First-principles data

1. TaOF3 (Immm): r2SCAN+rVV10 total magnetic moment per atom 0.00 μB/atom
2. orthorhombic AlGe$_2$As (#25), (100) surface: DFT (r2SCAN) (remark: may be polar) E$_{surf}$ 1.04 J m⁻²
3. CsLu(SeO3)Br2 (P21/c), temperature: 300: Boltzmann equation in r2SCAN average lattice thermal conductivity at room temperature (r2SCAN) 0.48 W/m·K, minimum over directions of the lattice thermal conductivity κ$_l$ at room temperature from r2SCAN Boltzmann transport 0.20 W/m·K, max-to-min anisotropy ratio of the phonon thermal conductivity at room temperature from r²SCAN BTE calculations 3.23, mean phonon Γ/ω at room temperature (r2SCAN BTE) 7.90 %, fractional contribution of intermode tunnelling to κ$_{ph}$ at room temperature from the phonon Boltzmann equation in r2SCAN 39.00 %
4. tetragonal YMg$_4$Zr$_4$ (#139): DFT (r2SCAN) shear modulus G 26 GPa, Young's modulus (Y) 67 GPa
5. Rb3CuO2F2 (Immm): hybrid DFT (HSE06) calculated min. direct gap 3.36 eV, calculated SOC-corrected band gap 3.12 eV
6. orthorhombic TiTaO$_4$ (#31): DFT (r2SCAN) (remark: the magnetic order is undecided) total magnetic moment per atom 0.17 μB/atom
7. tetragonal ZnGaAl$_2$ (#123), (101) surface: r2SCAN+rVV10 vacuum work function 4.15 eV
8. hexagonal CsHo$_2$Te$_3$ (#187): DFT (r2SCAN) bulk modulus 35 GPa